Computed values

According to hybrid DFT (HSE06), MoNi₅ (P-62m, No. 189) has an electronic DOS in a window of about ±0.2 eV centered on the Fermi energy of 0.593 states/eV per atom, a Voigt–Reuss–Hill shear modulus of 73.99 GPa, an isotropic Young's modulus in the Voigt–Reuss–Hill (VRH) scheme of 201.4 GPa, an elastic constant C11 of 360.3 GPa, an elastic constant C12 of 207.9 GPa and an elastic constant C13 of 152.0 GPa.
At the DFT (r2SCAN) level, BaMnGa₂Ge (P4/mmm, No. 123) ((100) in-plane biaxial strain of +2.4%, no out-of-plane cell relaxation) shows an electronic DOS in a window of about ±0.2 eV centered on the Fermi energy of 0.430 states/eV per atom, an E(ε) − E(0) of 15.32 meV per atom and a mean in-plane normal stress in the tension-positive convention of 4.584 GPa.
According to r²SCAN+SOC, La₆Cu₃Ni (Amm2, No. 38) (uniaxial strain ∥ [010]: +0.5%) (remark: doubtful) has an electronic DOS in a window of about ±0.2 eV centered on the Fermi energy of 0.960 states/eV per atom.
According to hybrid DFT (HSE06), Be₅Sc (P6/mmm, No. 191) has an electronic DOS in a window of about ±0.2 eV centered on the Fermi energy of 0.195 states/eV per atom.
According to DFT (LDA), LaZn₂Al₂ (P4/mmm, No. 123) (at the lattice parameters of SrZn₂Al₂) has an electronic DOS in a window of about ±0.2 eV centered on the Fermi energy of 0.281 states/eV per atom.
At the hybrid DFT (HSE06) level, Zr₂Pd₂LiAg (Amm2, No. 38) shows an electronic DOS in a window of about ±0.2 eV centered on the Fermi energy of 0.320 states/eV per atom, a Voigt–Reuss–Hill shear modulus of 48.70 GPa, an isotropic Young's modulus in the Voigt–Reuss–Hill (VRH) scheme of 128.2 GPa, a Hill-averaged Poisson ratio of 0.316, a polycrystalline longitudinal elastic wave velocity v_l of 4.747 km s⁻¹ and a shear sound speed (polycrystalline) of 2.463 km s⁻¹.
At the DFT-PBEsol level, RhIrNi₂Al₄ (Pmm2, No. 25) shows an electronic DOS in a window of about ±0.2 eV centered on the Fermi energy of 0.405 states/eV per atom, a Voigt–Reuss–Hill shear modulus of 60.72 GPa, an isotropic Young's modulus in the Voigt–Reuss–Hill (VRH) scheme of 165.3 GPa, a Hill-averaged Poisson ratio of 0.361, a polycrystalline longitudinal elastic wave velocity v_l of 5.706 km s⁻¹ and a shear sound speed (polycrystalline) of 2.659 km s⁻¹.
According to WC, zinc diphosphide (P6₃/mmc, No. 194) (remark: doubtful) has an electronic DOS in a window of about ±0.2 eV centered on the Fermi energy of 0.339 states/eV per atom.
According to LDA+SOC, copper iron selenide (P-4m2, No. 115) (remark: not the ground state) has an electronic DOS in a window of about ±0.2 eV centered on the Fermi energy of 0.996 states/eV per atom, a maximum local spin moment of 2.618 μB and a maximum absolute m_orb over all atomic sites of 0.080 μB.
At the DFT (r2SCAN) level, ScNbRh₄ (F-43m, No. 216) shows an electronic DOS in a window of about ±0.2 eV centered on the Fermi energy of 1.192 states/eV per atom.
At the MS-B86bl level, YSc₂InN (P4/mmm, No. 123) (uniaxial strain ∥ [110]: -0.75%) shows an electronic DOS in a window of about ±0.2 eV centered on the Fermi energy of 0.481 states/eV per atom, an E(ε) − E(0) of 0.950 meV per atom and a uniaxial normal stress (compression negative) of -1.604 GPa.
At the DFT-PBEsol level, La2AuAl7 (P-4m2) shows an electronic DOS in a window of about ±0.2 eV centered on the Fermi energy of 0.285 states/eV per atom.
According to TM, B2 cobalt aluminide (Pm-3m, No. 221) (under +3.6% shear between [110] and [001]) has an electronic DOS in a window of about ±0.2 eV centered on the Fermi energy of 0.423 states/eV per atom, a Fermi velocity averaged over the Fermi surface of 3.057 10⁵ m/s, an E(ε) − E(0) of 7.335 meV per atom and a shear stress of 5.934 GPa.
According to DFT-PBEsol, Zr₂Al (I4/mcm, No. 140) (uniaxially strained by +4.5% along [100], zero transverse strain) has an electronic DOS in a window of about ±0.2 eV centered on the Fermi energy of 1.182 states/eV per atom, an E(ε) − E(0) of 17.79 meV per atom and a uniaxial normal stress (compression negative) of 6.111 GPa.
According to rMS-RPBEl, TiRh3 (Pm-3m) (+1.5% uniaxial strain along [001]) has an electronic DOS in a window of about ±0.2 eV centered on the Fermi energy of 0.857 states/eV per atom, a Fermi velocity averaged over the Fermi surface of 4.161 10⁵ m/s, an E(ε) − E(0) of 2.250 meV per atom and a uniaxial normal stress (compression negative) of 3.789 GPa.
At the optB88-vdW level, NbVPd₂ (P4/mmm, No. 123) shows an electronic DOS in a window of about ±0.2 eV centered on the Fermi energy of 0.950 states/eV per atom.